Simulation summary

Zr-for-Nb substitution in amorphous Ni60Nb40, avg. over sites / PBEsol on r2SCAN geometries (remark: the same calculation in r2SCAN missed its lab check; a learned potential made the glass; only 2 sites gave a value; sites were chosen for an easy hop of the host's atom) / Q − Q_self for the vacancy hop, with Nb as the self-diffusing atom (barrier difference less binding): -0.62 eV
Ta at the (114)[1-10] Σ9 STGB of bcc W, occupying W lattice sites, 2.35 solutes per nm² / r2SCAN / minimum Ta-W distance: 2.71 angstrom / Bader partial charge on the Ta solute: 1.05 e / increase in normal expansion over the pure, solute-free grain boundary: 0.02 angstrom